Within MS0, Hf3TiSe8 in P1 (remark: doubtful: it includes the strain energy of another functional's geometry) is found to have a heat of formation of -1.13 eV per atom. intermetallic Ti6Co2NiPd3 in Cmmm was studied in EAM (force field), where its Voigt–Reuss–Hill shear modulus equals 33.04 GPa, its Hill Young's modulus E_H equals 91.42 GPa, its ν_H equals 0.384, its longitudinal wave velocity of the polycrystalline aggregate equals 4.986 km/s, its polycrystalline transverse sound velocity equals 2.167 km/s and its Debye temperature derived from elastic moduli equals 292.9 K. Within r2SCAN+rVV10, the (100) surface of Ba4PI5 in C2/m (10.1 Å film) is found to have a theoretical E_g^dir of 2.109 eV. Within r2SCAN, a neutral Te-on-Sn antisite (Te_Sn) in Pb2Se3Sn2Te in Pmmm (supercell of 32 atoms) is found to have a theoretical energy of the lowest unoccupied state relative to the highest occupied state of 0.000 eV. a PoTi(11-20) slab in P63/mmc (9.3 Å thick film) was studied in PBEsol, where its mean density of states in a window of roughly ±0.4 eV centred on E_F equals 1.189 states/eV per atom. Within r2SCAN+rVV10, an intermetallic Ti2Ni(100) slab in I4/mmm (13.4 Å thick film) is found to have a surface energy of 2.67 J m⁻². The (100) surface of PbSn4Se5 in C2/m (18.3 Å film) was studied in PBEsol (remark: doubtful: the cells may differ in a second way, such as a distortion that only some of them made, so their differences needn't come from the stated change), where its E_vac − E_F equals 4.55 eV. Within EAM (force field), intermetallic TiPt2Cu in I4/mmm is found to have a bulk modulus B_0 of 207 GPa. A (110) film of ZrTaC (about 9 Å thick (on the ordered crystal's own axes), with Ge for the outermost C) was studied in r2SCAN, where its E_vac − E_F equals 3.87 eV. Within r2SCAN, Cs2VBr6 in Fm-3m is found to have a maximum site-projected spin moment of 1.204 μB. intermetallic La2Ni in C2/m was studied in HSE06, where its theoretical electronic band gap equals 0.00 eV. intermetallic RuCo5Cu2 in P-6m2 was studied in WC, where its mean density of states in a window of roughly ±0.4 eV centred on E_F equals 1.006 states/eV per atom, its spin polarization near E_F equals -40.29 % and its maximum site-projected spin moment equals 1.614 μB.